We ran r2SCAN+rVV10 on a freestanding ZrO2 membrane with (011) faces and 12 cation layers, derived from the centrosymmetric Pbcn polymorph (indices in the a, b, c = 5.0, 5.6, 5.2 Å setting, adsorbate-free) (remark: this method missed its lab check; the Pbcn crystal isn't quite a minimum; the film left that phase as it relaxed, and what it became depends on the search) and found that its change from the bulk in the spacing between cation layers 1 and 2 (counted from the surface, mean of both faces) is -30.4 %, its change from the bulk in the spacing between cation layers 2 and 3 (counted from the surface, mean of both faces) is 6.8 %, its change from the bulk in the spacing between cation layers 3 and 4 (counted from the surface, mean of both faces) is -10.6 %, its change from the bulk in the spacing between cation layers 4 and 5 (counted from the surface, mean of both faces) is -5.8 %, its change from the bulk in the spacing between cation layers 5 and 6 (counted from the surface, mean of both faces) is -7.1 % and its change from the bulk in the spacing between cation layers 6 and 7 (counted from the surface, mean of both faces) is -6.5 %. When a free-standing (110) slab of monoclinic (P21/c) Hf0.5Zr0.5O2 with 8 cation layers (strained +3% along both in-plane axes, Hf and Zr on alternating atomic planes, nothing adsorbed) is calculated with r2SCAN+rVV10 (remark: this method missed its lab check), the change from the bulk in the spacing between cation layers 1 and 2 (counted from the surface, mean of both faces) is -19.0 %, the change from the bulk in the spacing between cation layers 2 and 3 (counted from the surface, mean of both faces) is 8.5 %, the change from the bulk in the spacing between cation layers 3 and 4 (counted from the surface, mean of both faces) is -6.5 % and the change from the bulk in the spacing between cation layers 4 and 5 (counted from the surface, mean of both faces) is 3.7 %. When an unsupported 6-cation-layer (001) slab cleaved from ferroelectric o-HfO2 (Pca21) (polar axis c, with 2 × (O added as a peroxide) on each face per 26 Å² cell, faces named by its polarization as cut) is calculated with r2SCAN+rVV10 (remark: not checked against measurements; the film left that phase as it relaxed, and what it became depends on the search), the change from the bulk in the spacing between cation layers 1 and 2 (counted from the polarization's positive face) is 4.2 %, the change from the bulk in the spacing between cation layers 2 and 3 (counted from the polarization's positive face) is 4.1 %, the change from the bulk in the spacing between cation layers 3 and 4 (counted from the polarization's positive face) is 3.9 %, the change from the bulk in the spacing between cation layers 4 and 5 (counted from the polarization's positive face) is 4.1 % and the change from the bulk in the spacing between cation layers 5 and 6 (counted from the polarization's positive face) is 4.2 %.